DFT results

Calculations on Zn₂HfTiN₄ (space group #6) with HSE06+D3 yield a volume of 11 Å³/atom.
With our DFT code (r2SCAN), we obtain for Ga-doped Ge (10^20.2 cm⁻³) grown at 600 °C (remark: in holes, at the solubility limit) a log10 of the doping limit per cm³ of 20.75.
With DFT-r2SCAN, we obtain for rock salt ThGe an energy of formation of -0.9 eV/atom.
With r2SCAN, against HSE06's band edges, we obtain for interstitial H in La2ZrSe5 (space group Pnma) a defect's donor level, below the conduction-band bottom of 0.72 eV, a defect's acceptor level, above the valence-band top of 0.70 eV and a defect's deepest level, from the nearer band edge of 0.70 eV.
Calculations on SrPtF₆ (space group #148) with an optimally tuned hybrid with spin-orbit coupling yield a calculated band gap of 7.7 eV.
Calculations on the (213̄0) face of Mg₂I₃ (space group #162) with r2SCAN+rVV10 yield a surface energy of 0.1 J/m2.
Calculations on the (101̄1) face of CaAl₂Si₂ (space group #164) with DFT-PBE yield a surface energy of 0.6 J/m2.
Calculations on niobium-doped WS₂ containing 30 mol% MoS₂, with a dopant concentration of 10^20.56 cm⁻³, after growth in 10^−4 bar of hydrogen at 900 °C and anion share 0.75 followed by annealing at 550 °C with VASP (PBEsol) (remark: hydrogen from H2 or its compound with the anion, whichever gives it the lower chemical potential; in holes, at the solubility limit) yield a log10 of the doping limit per cm³ of 20.79.
With DFT-HSE06, we obtain for Tl₂SnF₆ (space group #164) a calculated least direct gap of 5.44 eV.
Calculations on silver titanate (space group #12) with DFT-HSE06 yield a calculated least direct gap of 2.45 eV.
With DFT-PBE, we obtain for the (110) surface of La3Lu (space group Pm-3m) a work function of 3.0 eV.
With DFT-r2SCAN, we obtain for NaNb₂Se₄ (space group #164) an energy of formation of -1.1 eV/atom.
With r2SCAN+rVV10, we obtain for BaRhSi (space group #129) a density of 5.32 g/cm³ and a cohesive energy of 5.12 eV/atom.
Calculations on RbGaH2 (space group Cmcm) with DFT-HSE06 yield a calculated least direct gap of 1.65 eV.
Calculations on the (311) face of Ba₂PdBi (space group #225) with DFT-r2SCAN (remark: perhaps lowered by a distortion) yield a surface energy of 0.3 J/m2.
With DFT-PBE, we obtain for the dimerized H₂N–Si(O)(O)–Si–H surface strained by −0.5% a strain and crowding energy of 0.64 eV per dimer and an ionisation energy of 3.92 eV.